MoO2Br2 adsorbed on Mo(321) precovered with 7.2 CH3 per nm², 1.11 nm² cell by rev-vdW-DF2 (remark: the layer rearranges into a higher form than its reference, and a lower one may exist; the search may have missed a lower arrangement of the layer) => shortest adsorbate-surface Mo-Mo bond length 2.52 Å, shortest Br-Mo distance (adsorbate Br, surface Mo) 2.69 Å, shortest O-Mo distance (adsorbate O, surface Mo) 2.02 Å, d_max(Mo-Br) within the adsorbate 2.71 Å, d_max(Mo-O) within the adsorbate 2.04 Å